Relaxed structures from a DFT study of interstitial C at the threading screw (c-type) dislocation in AlN (P63mc)

They can include metastable forms and reference structures, such as a clean host or a free molecule. Learned potentials proposed many of the starting structures, and made any amorphous part.

The defect in the dipole's cell (Al336CN336), relaxed in r2SCAN:
673
Lattice="17.0646 -18.8737 2.4891 20.2065 18.8737 -2.4891 0 0 9.9566" pbc="T T T"
N 26.646 11.681 -1.417
N 15.845 14.342 -1.361
N 17.379 11.676 -1.349
N 20.461 11.696 -1.218
N 23.554 11.697 -1.241
N 18.914 14.411 -1.135
N 22.011 14.407 -1.07
Al 14.229 9.896 -1.028
Al 26.669 9.88 -0.867
Al 15.797 12.553 -0.852
Al 15.796 7.226 -0.822
Al 17.349 9.888 -0.774
N 20.456 17.115 -0.836
Al 25.103 7.198 -0.728
Al 20.449 9.892 -0.657
Al 23.556 9.894 -0.688
Al 25.12 12.58 -0.68
Al 18.893 7.193 -0.641
Al 21.997 7.196 -0.608
Al 18.898 12.59 -0.645
Al 22.007 12.589 -0.587
Al 17.337 15.286 -0.569
Al 17.338 4.506 -0.545
Al 23.548 4.503 -0.486
Al 20.439 4.501 -0.446
Al 20.455 15.283 -0.422
Al 18.891 1.81 -0.211
Al 21.992 1.808 -0.189
N 4.918 4.513 -0.119
Al 32.896 0.768 0.126
Al 1.812 0.886 0.06
Al 4.903 0.886 0.074
Al 35.981 0.874 0.078
C 30.018 0.983 0.074
N 7.981 4.622 0.091
Al 14.117 -0.923 0.208
Al 23.522 -0.879 0.16
Al 7.942 0.931 0.243
N 9.333 2.082 0.17
N 32.823 4.496 0.182
N 28.03 -1.964 0.282
Al 26.567 -0.9 0.369
N 9.598 7.214 0.403
Al 15.769 -3.58 0.504
Al 6.457 3.601 0.472
N 11.154 9.898 0.548
N 11.07 -4.506 0.603
Al 25.082 -3.581 0.57
N 11.157 4.51 0.589
N 29.787 -4.486 0.671
Al 29.764 -1.274 0.696
Al 11.06 1.501 0.674
N 29.677 4.467 0.687
Al 12.668 -3.531 0.83
Al 7.98 6.356 0.806
N 12.707 7.209 0.761
Al 26.617 -6.309 0.91
Al 9.447 3.778 0.879
N 28.176 7.189 0.894
N 14.258 9.899 0.873
Al 28.116 -3.677 0.992
N 31.519 -1.907 1.013
N 12.867 1.964 1.043
Al 31.328 3.76 0.997
N 26.632 9.877 1.033
N 15.812 12.594 1.041
N 7.981 -4.488 1.053
N 14.275 4.556 1.103
N 15.812 7.211 1.078
N 17.361 9.898 1.124
Al 11.133 -6.289 1.183
N 9.565 -1.739 1.217
N 26.58 4.513 1.165
Al 11.116 6.31 1.168
N 25.065 7.201 1.168
N 20.447 9.899 1.243
N 23.536 9.902 1.212
N 25.094 12.597 1.222
Al 9.573 -8.996 1.325
Al 29.743 -6.282 1.265
N 4.905 -4.475 1.336
Al 29.758 6.288 1.291
N 18.894 7.184 1.258
N 21.983 7.19 1.293
Al 12.672 9.003 1.317
N 18.907 12.611 1.253
N 21.999 12.606 1.312
N 17.359 15.324 1.321
N 17.336 4.474 1.354
N 23.516 4.486 1.415
Al 9.568 -3.619 1.508
N 6.434 -1.774 1.518
N 27.952 1.795 1.528
N 20.427 4.476 1.455
Al 28.218 8.983 1.477
Al 14.226 11.691 1.46
N 20.456 15.309 1.475
Al 8.018 -6.302 1.552
Al 31.323 -3.634 1.569
N 3.355 -1.767 1.647
N 34.406 -1.724 1.557
N 15.759 1.748 1.592
N 24.996 1.778 1.631
Al 12.699 3.684 1.562
Al 14.232 6.347 1.578
Al 15.785 9.008 1.617
N 18.865 1.769 1.69
N 21.955 1.773 1.713
Al 28.122 3.642 1.694
Al 26.635 6.316 1.668
Al 25.096 8.993 1.728
Al 17.342 11.688 1.728
Al 26.653 11.653 1.666
Al 15.779 14.384 1.687
Al 17.328 6.298 1.819
Al 18.89 8.99 1.797
Al 21.994 8.995 1.838
Al 23.553 11.689 1.837
Al 6.472 -3.608 1.908
Al 15.764 3.607 1.924
Al 20.435 6.296 1.925
Al 23.538 6.302 1.884
Al 20.445 11.691 1.858
Al 18.887 14.39 1.939
N 17.299 -0.931 2.007
N 20.421 -0.923 2.009
N 1.802 0.93 1.96
N 4.905 0.933 1.979
N 35.949 0.945 1.973
N 32.728 1.038 2.046
Al 25.072 3.612 2.008
Al 22.003 14.383 2.007
Al 3.361 -3.598 2.058
N 14.091 -0.978 2.129
N 23.529 -0.927 2.067
N 7.946 0.942 2.106
Al 18.871 3.602 2.092
Al 21.975 3.603 2.118
Al 7.888 -0.885 2.215
N 26.594 -0.932 2.244
Al 32.777 -0.914 2.175
Al 10.678 -0.723 2.198
Al 29.293 0.67 2.18
Al 14.128 0.947 2.197
Al 20.445 17.073 2.237
N 18.872 -14.371 2.313
N 18.871 -3.61 2.277
N 21.986 -3.609 2.306
Al 1.803 -0.906 2.346
Al 4.898 -0.908 2.32
Al 35.959 -0.9 2.322
N 15.742 -14.377 2.398
N 15.752 -3.619 2.4
Al 17.305 0.91 2.352
Al 20.412 0.911 2.397
Al 23.489 0.914 2.412
Al 26.452 0.899 2.366
N 10.969 0.994 2.431
N 6.475 3.625 2.377
N 17.317 -11.687 2.505
N 20.429 -11.674 2.479
N 18.876 -8.987 2.523
N 17.319 -6.299 2.5
N 20.431 -6.291 2.454
N 25.097 -3.613 2.474
N 23.525 -11.638 2.604
N 15.768 -9.002 2.633
N 21.983 -8.971 2.56
N 23.546 -6.294 2.558
N 29.697 -1.056 2.635
N 14.205 -11.679 2.684
N 25.102 -8.983 2.744
N 14.209 -6.342 2.697
N 12.639 -3.684 2.735
Al 15.74 -1.768 2.74
Al 18.867 -1.78 2.685
Al 21.976 -1.781 2.717
Al 3.357 1.786 2.654
Al 34.392 1.784 2.721
N 9.552 3.699 2.738
N 8.025 6.332 2.706
Al 17.324 -15.294 2.847
Al 20.426 -15.291 2.838
N 26.652 -6.309 2.81
Al 6.437 1.789 2.763
N 31.303 3.751 2.817
N 12.642 -8.999 2.889
Al 20.429 -4.474 2.934
N 28.184 -3.665 2.871
Al 25.074 -1.78 2.865
Al 14.221 -15.312 3.006
Al 18.882 -12.594 3.022
N 11.073 -11.695 3.004
Al 17.329 -4.478 2.979
Al 23.532 -4.476 3.033
Al 9.492 1.853 3.039
Al 4.912 4.491 2.957
Al 15.782 -12.598 3.123
Al 21.975 -12.581 3.074
Al 17.338 -9.897 3.143
Al 20.431 -9.882 3.11
Al 18.884 -7.181 3.08
Al 21.979 -7.171 3.113
N 11.086 -6.307 3.083
N 11.157 6.282 3.069
Al 23.518 -9.861 3.228
N 9.534 -8.996 3.224
Al 15.793 -7.204 3.198
N 29.779 -6.281 3.165
Al 14.244 -4.54 3.183
Al 28.189 -1.834 3.224
Al 7.978 4.528 3.223
N 29.735 6.316 3.188
N 12.708 8.976 3.218
Al 14.235 -9.888 3.324
Al 25.075 -7.186 3.295
Al 26.606 -4.506 3.321
Al 12.729 -1.96 3.322
Al 31.365 1.979 3.291
Al 32.929 4.559 3.274
Al 12.687 -12.566 3.377
N 9.427 -3.726 3.378
N 28.191 8.994 3.377
N 14.268 11.67 3.359
Al 26.634 -9.869 3.479
Al 12.681 -7.205 3.481
N 7.959 -6.332 3.452
N 31.319 -3.546 3.464
N 12.667 3.524 3.46
N 28.064 3.799 3.537
N 14.246 6.274 3.473
Al 9.566 7.2 3.474
N 15.809 8.976 3.515
Al 11.122 -9.899 3.628
Al 28.188 -7.179 3.591
N 26.594 6.353 3.567
N 25.076 9.005 3.628
Al 11.123 9.894 3.628
N 17.38 11.667 3.624
N 26.637 11.673 3.567
N 15.868 14.344 3.57
Al 11.103 -4.515 3.668
N 29.618 1.441 3.741
Al 11.072 4.501 3.687
N 17.345 6.268 3.718
N 18.908 8.973 3.696
N 21.995 8.987 3.739
N 23.55 11.704 3.738
Al 9.568 -7.211 3.84
Al 29.723 -4.496 3.755
N 6.433 -3.576 3.818
N 10.967 -1.375 3.798
N 15.781 3.563 3.815
Al 29.736 4.545 3.798
N 20.44 6.274 3.825
N 23.527 6.285 3.786
N 20.462 11.69 3.758
N 18.925 14.392 3.84
N 25.063 3.588 3.916
Al 12.661 7.195 3.851
N 22.017 14.406 3.908
N 3.344 -3.569 3.958
N 18.879 3.573 3.99
N 21.973 3.575 4.018
Al 28.208 7.21 3.97
Al 14.227 9.884 3.954
N 7.909 -0.867 4.062
N 32.799 -0.816 4.069
N 14.12 0.865 4.112
Al 26.659 9.881 4.116
Al 15.803 12.555 4.11
N 20.476 17.106 4.138
Al 7.97 -4.595 4.168
Al 9.291 -2.056 4.201
Al 31.116 -1.764 4.174
N 1.8 -0.874 4.245
N 4.887 -0.874 4.219
N 35.961 -0.866 4.213
N 17.303 0.876 4.245
N 26.527 0.874 4.207
Al 27.93 2.066 4.242
Al 14.193 4.49 4.157
Al 15.773 7.192 4.156
Al 17.342 9.877 4.201
N 20.418 0.881 4.296
N 23.508 0.883 4.312
Al 12.453 1.768 4.27
Al 26.585 4.617 4.293
Al 18.881 7.188 4.335
Al 25.077 7.232 4.255
Al 20.444 9.889 4.32
Al 23.546 9.904 4.292
Al 18.901 12.578 4.331
Al 25.118 12.585 4.299
Al 4.903 -4.5 4.415
Al 17.308 4.495 4.43
Al 21.985 7.198 4.371
Al 22.006 12.59 4.391
Al 17.355 15.257 4.405
Al 20.424 4.499 4.532
Al 23.527 4.508 4.492
N 15.806 -1.824 4.635
N 18.895 -1.809 4.584
N 22.013 -1.806 4.618
Al 34.358 -1.791 4.593
N 3.392 1.815 4.553
Al 15.702 1.804 4.611
N 34.487 1.843 4.606
Al 20.462 15.276 4.553
N 17.317 -15.253 4.746
N 20.43 -15.257 4.738
Al 3.35 -1.805 4.731
Al 6.436 -1.807 4.654
N 6.525 1.813 4.665
N 20.447 -4.493 4.835
N 25.162 -1.805 4.767
Al 18.855 1.808 4.761
Al 21.966 1.812 4.799
Al 25.056 1.819 4.767
N 14.196 -15.234 4.897
N 18.882 -12.573 4.922
N 17.335 -4.504 4.878
N 23.571 -4.492 4.936
N 9.706 1.86 4.896
N 4.945 4.505 4.86
N 15.768 -12.568 5.022
N 21.99 -12.565 4.975
N 17.334 -9.892 5.043
N 20.441 -9.877 5.011
N 18.889 -7.19 4.98
N 22 -7.179 5.014
Al 1.833 0.887 5.037
Al 36.017 0.888 5.047
Al 17.317 -17.086 5.142
N 23.547 -9.867 5.128
N 15.793 -7.224 5.097
N 14.269 -4.615 5.079
N 28.392 -1.807 5.146
Al 17.348 -0.881 5.079
Al 20.446 -0.882 5.087
Al 23.565 -0.878 5.146
Al 4.943 0.883 5.063
N 31.622 2.134 5.104
N 8.062 4.52 5.114
N 14.217 -9.872 5.222
N 25.114 -7.191 5.194
N 26.688 -4.505 5.215
N 12.913 -2.075 5.156
Al 14.306 -0.926 5.234
Al 8.135 0.925 5.171
Al 32.982 0.937 5.178
N 32.932 4.639 5.155
N 12.664 -12.526 5.264
Al 26.746 -0.89 5.31
Al 18.881 -14.391 5.391
N 26.668 -9.883 5.379
N 12.653 -7.206 5.383
Al 18.893 -3.575 5.356
Al 21.998 -3.573 5.385
N 9.612 7.202 5.372
Al 15.782 -14.39 5.478
N 11.095 -9.886 5.527
N 28.232 -7.199 5.492
Al 20.439 -6.271 5.533
Al 15.795 -3.594 5.466
Al 29.891 1.466 5.542
Al 6.483 3.584 5.466
N 11.157 9.89 5.528
Al 17.341 -11.693 5.584
Al 20.432 -11.682 5.558
Al 18.889 -8.981 5.6
Al 21.982 -8.968 5.641
Al 17.345 -6.283 5.575
Al 23.542 -6.27 5.639
N 11.091 -4.504 5.568
Al 25.107 -3.57 5.565
N 11.179 4.505 5.58
Al 23.517 -11.663 5.692
Al 15.803 -8.998 5.713
N 9.54 -7.201 5.741
N 29.808 -4.522 5.65
Al 11.184 -1.5 5.652
N 29.753 4.525 5.683
N 12.704 7.194 5.748
Al 14.249 -11.664 5.763
Al 25.085 -8.977 5.823
Al 14.272 -6.348 5.789
Al 9.582 3.531 5.801
Al 8.021 6.3 5.777
Al 26.644 -6.283 5.886
Al 12.801 -3.772 5.864
Al 28.216 -3.553 5.919
Al 31.455 3.775 5.909
N 28.188 7.208 5.873
N 14.26 9.882 5.852
Al 12.683 -8.993 5.967
N 9.376 -1.961 6.013
N 14.264 4.486 6.039
N 26.644 9.901 6.016
N 15.851 12.534 6.01
Al 11.128 -11.673 6.086
Al 11.132 -6.303 6.148
N 7.969 -4.551 6.073
N 31.399 -1.862 6.111
N 28.084 1.946 6.073
N 15.807 7.188 6.051
N 17.37 9.871 6.1
N 12.68 1.736 6.208
N 26.604 4.554 6.189
Al 11.114 6.289 6.159
N 18.899 7.176 6.236
N 25.074 7.214 6.155
N 20.454 9.891 6.222
N 23.542 9.907 6.192
N 18.923 12.591 6.233
N 25.107 12.609 6.198
Al 9.575 -8.991 6.301
Al 29.741 -6.294 6.259
N 4.905 -4.468 6.315
N 17.339 4.476 6.333
Al 29.779 6.306 6.271
N 21.99 7.187 6.272
Al 12.674 8.992 6.297
N 22.01 12.606 6.292
N 17.397 15.281 6.316
N 20.439 4.473 6.433
N 23.534 4.478 6.392
Al 14.238 11.675 6.43
Al 9.546 -3.68 6.536
Al 31.343 -3.675 6.5
N 34.46 -1.788 6.489
N 15.812 1.775 6.515
Al 12.678 3.619 6.494
Al 14.227 6.302 6.532
Al 28.227 8.998 6.455
N 20.478 15.303 6.453
Al 8.012 -6.34 6.554
N 3.374 -1.764 6.633
N 6.483 -1.745 6.55
Al 28.182 3.648 6.626
Al 15.786 8.99 6.59
Al 26.677 11.688 6.645
N 18.891 1.772 6.662
N 21.996 1.772 6.698
N 25.121 1.763 6.66
Al 26.651 6.343 6.667
Al 25.106 9.008 6.711
Al 17.365 11.653 6.708
Al 15.851 14.283 6.694
Al 17.331 6.296 6.797
Al 18.899 8.979 6.776
Al 22.002 8.992 6.817
Al 20.46 11.683 6.837
Al 23.566 11.695 6.816
Al 6.478 -3.602 6.887
Al 30.004 -0.992 6.855
N 1.841 0.928 6.937
Al 15.772 3.611 6.902
Al 20.442 6.292 6.904
Al 23.548 6.3 6.861
Al 18.922 14.367 6.921
N 17.351 -17.053 7.038
Al 3.366 -3.595 7.04
N 17.345 -0.929 6.985
N 20.45 -0.922 6.987
N 23.572 -0.925 7.039
N 4.954 0.935 6.958
N 33.047 0.912 7.027
N 36.031 0.931 6.95
Al 25.104 3.614 6.992
Al 22.023 14.382 6.985
N 14.299 -0.942 7.1
Al 32.935 -0.926 7.115
N 30.161 0.708 7.075
N 8.158 0.98 7.092
Al 18.882 3.603 7.067
Al 21.992 3.603 7.101
Al 8.114 -0.943 7.161
N 26.761 -0.945 7.216
Al 11.577 0.711 7.189
Al 14.362 0.886 7.21
Al 20.481 17.068 7.218
N 18.891 -14.369 7.291
N 18.888 -3.609 7.257
N 22.001 -3.607 7.285
Al 1.821 -0.907 7.323
Al 4.936 -0.906 7.303
Al 35.986 -0.914 7.288
Al 17.349 0.912 7.326
Al 26.776 0.973 7.28
N 15.779 -14.358 7.377
N 20.44 -6.292 7.433
N 15.776 -3.621 7.372
N 11.27 -1.006 7.419
Al 20.443 0.912 7.374
Al 23.562 0.915 7.384
N 6.498 3.622 7.362
N 17.331 -11.679 7.484
N 20.443 -11.677 7.459
N 18.884 -8.986 7.501
N 21.994 -8.979 7.54
N 17.331 -6.299 7.476
N 23.555 -6.291 7.538
N 25.12 -3.603 7.459
N 23.551 -11.669 7.588
N 15.78 -8.988 7.613
Al 3.39 1.786 7.628
N 14.231 -11.635 7.663
N 25.107 -8.991 7.721
N 14.227 -6.326 7.69
N 12.697 -3.699 7.723
Al 18.896 -1.779 7.667
Al 22.004 -1.776 7.692
Al 6.512 1.772 7.699
Al 34.506 1.771 7.721
N 9.611 3.684 7.707
N 8.039 6.343 7.669
Al 17.344 -15.291 7.826
Al 20.445 -15.292 7.816
N 26.661 -6.322 7.779
N 28.223 -3.672 7.816
Al 15.812 -1.785 7.761
Al 25.132 -1.75 7.804
Al 31.447 1.69 7.767
N 31.339 3.587 7.787
N 12.649 -8.981 7.868
Al 20.442 -4.474 7.912
Al 4.924 4.484 7.938
Al 14.251 -15.28 7.974
Al 18.891 -12.592 8.001
N 11.092 -11.659 7.99
N 11.091 -6.279 8.049
Al 17.343 -4.482 7.954
Al 23.545 -4.469 8.013
Al 12.756 -1.854 8.029
Al 15.792 -12.583 8.098
Al 21.987 -12.59 8.056
Al 17.345 -9.892 8.123
Al 20.438 -9.885 8.089
Al 18.891 -7.182 8.058
Al 21.987 -7.174 8.091
N 11.161 6.306 8.06
Al 23.531 -9.88 8.205
N 9.54 -8.971 8.203
Al 15.805 -7.196 8.186
N 29.783 -6.297 8.16
Al 14.274 -4.523 8.211
Al 8.007 4.543 8.152
Al 32.906 4.475 8.234
N 29.738 6.244 8.173
N 12.71 8.992 8.196
Al 14.246 -9.865 8.307
Al 25.081 -7.192 8.268
Al 26.628 -4.521 8.266
Al 9.524 1.963 8.294
N 14.268 11.681 8.33
Al 12.718 -12.514 8.369
N 8 -6.272 8.449
N 31.456 -3.746 8.384
N 9.58 -3.525 8.434
Al 28.14 -1.93 8.399
N 12.819 3.725 8.363
N 14.286 6.331 8.433
N 28.197 8.971 8.356
Al 26.637 -9.882 8.456
Al 12.685 -7.19 8.455
N 28.16 3.499 8.542
Al 9.568 7.207 8.457
N 15.819 8.998 8.491
Al 11.127 -9.878 8.61
Al 28.19 -7.187 8.576
Al 11.145 4.519 8.647
N 26.634 6.283 8.56
N 25.091 8.987 8.607
Al 11.123 9.897 8.605
Al 11.175 -4.498 8.666
Al 29.771 -4.494 8.724
N 29.907 -1.402 8.656
Al 29.783 4.43 8.729
N 17.357 6.28 8.699
N 18.913 8.977 8.677
N 22 8.986 8.717
Al 9.586 -7.188 8.832
N 6.465 -3.56 8.779
N 11.282 1.369 8.782
N 15.812 3.577 8.811
N 20.449 6.275 8.803
N 23.538 6.278 8.759
Al 12.678 7.213 8.817
N 3.366 -3.568 8.938
N 25.075 3.572 8.884
N 32.997 -0.908 8.981
N 18.898 3.574 8.966
N 21.988 3.576 8.998
Al 28.224 7.179 8.952
Al 8.051 -4.485 9.127
Al 31.557 -2.043 9.136
N 8.125 -0.863 9.075
N 14.339 0.866 9.057
Al 9.792 -1.762 9.231
N 1.828 -0.875 9.223
N 4.943 -0.872 9.196
N 36.008 -0.877 9.191
N 17.359 0.877 9.225
N 26.666 0.861 9.21
Al 12.957 2.057 9.188
Al 26.661 4.495 9.233
Al 14.275 4.598 9.155
N 20.441 0.88 9.271
N 23.537 0.875 9.274
Al 4.935 -4.489 9.39
N 3.36 1.816 9.527
Al 6.543 -1.799 9.57
N 18.866 -1.808 9.567
N 21.982 -1.808 9.592
Al 34.459 -1.832 9.606
N 31.216 1.424 9.649
N 6.445 1.829 9.594
Al 28.221 1.788 9.565
N 34.388 1.8 9.625
N 17.334 -15.256 9.728
N 20.446 -15.257 9.716
Al 3.388 -1.803 9.702
N 15.728 -1.81 9.663
N 25.079 -1.815 9.704
Al 15.809 1.81 9.652
Al 25.11 1.806 9.685
N 20.431 -4.494 9.813
N 14.227 -15.259 9.878
N 18.884 -12.571 9.901
N 17.309 -4.498 9.857
N 23.549 -4.499 9.913
N 12.547 -1.86 9.886
N 15.769 -12.569 9.999
N 21.994 -12.569 9.956
N 17.325 -9.885 10.023
N 20.436 -9.878 9.989
N 18.877 -7.187 9.959
N 21.99 -7.182 9.991
Al 17.359 -17.09 10.121
N 23.542 -9.871 10.103
N 15.765 -7.199 10.083
N 14.19 -4.519 10.101
Al 17.31 -0.88 10.068
Al 20.424 -0.882 10.065
N 14.207 -9.882 10.207
N 25.097 -7.207 10.168
N 26.638 -4.561 10.166
N 12.659 -12.575 10.269
Al 18.875 -3.576 10.334
Al 18.891 -14.39 10.368
N 26.666 -9.879 10.357
N 12.636 -7.203 10.354
Al 21.981 -3.575 10.362
Al 15.79 -14.39 10.451
Al 20.434 -11.683 10.536
N 11.089 -9.904 10.51
N 28.223 -7.195 10.477
Al 20.431 -6.272 10.51
Al 17.338 -11.689 10.561
Al 18.884 -8.98 10.579
Al 21.978 -8.97 10.616
Al 17.331 -6.277 10.558
Al 23.532 -6.275 10.614
Al 14.241 -11.683 10.743
Al 23.522 -11.665 10.661
Al 15.788 -8.988 10.693
N 9.543 -7.2 10.729
Al 25.077 -8.984 10.8
Al 14.229 -6.298 10.762
Al 12.675 -8.993 10.945
Al 11.12 -11.704 11.06
N 17.316 -17.059 12.023
